At the DFT (r2SCAN) level, La3In2Al4 (space group C2/m) shows a reflectance at 450 nm of 47 %, a reflectance at 550 nm of 45 %, a reflectance at 633 nm of 47 % and a reflectance at 650 nm of 47 %. According to DFT (r2SCAN), WNi₄Ru (space group Cmmm) has a mean Bader charge on tungsten atoms of 0.91 e, a mean Bader charge on nickel atoms of -0.14 e and a mean Bader charge on ruthenium atoms of -0.36 e. According to DFT (r2SCAN), the 193Ir Mössbauer spectrum of La₄IrSn₂ (space group C2/m) has a δ(Ir) relative to metallic Ir of 3.16 mm/s. According to DFT (r2SCAN), La₅AuIn₂ (space group Pbam) has a Fermi-level DOS projected onto La 5d orbitals (per eV per La atom) of 1.16, a Fermi-level DOS projected onto La 4f orbitals (per eV per La atom) of 0.13, a Fermi-level DOS projected onto Au 5d orbitals (per eV per Au atom) of 0.16, a Fermi-level DOS projected onto In 5s orbitals (per eV per In atom) of 0.036 and a Fermi-level DOS projected onto In 5p orbitals (per eV per In atom) of 0.62. At the r2SCAN shifted to the HSE06 gap level, NaSb₂F₇·H₂O (space group P2₁/c) shows a direct absorption edge (α = 1 μm⁻¹) of 6.04 eV, a calculated absorption edge offset above E_g of 0.15 eV, a direct absorption edge (α = 10 μm⁻¹) of 6.24 eV, a direct-transition absorption coefficient α(589 nm) of 0.00 per μm and a limiting efficiency of a 0.5-micrometre-thick solar cell based on the direct absorption spectrum of 0.0 %. According to r2SCAN+U, Rb₂PuHCl₆ (space group P-1) has an E_hull of 81 meV per atom and a mass per unit volume of 3.39 g/cm3. At the DFT (r2SCAN) level, TcO₂ (space group P2₁/c) shows a shear modulus of elasticity of 102 GPa, a Young's modulus of 263 GPa, a Poisson's coefficient ν of 0.29, a mass per unit volume of 6.67 g/cm3, an incompressibility K of 198 GPa and an A_U of 2.7. Experimentally, it has a density of 6.9 g/cm³. At the DFT (r2SCAN) level, Sc₃IrIn₃Sn₂ (space group P-62m) shows a D(E_F) with spin-orbit interaction of 0.31 per eV per atom.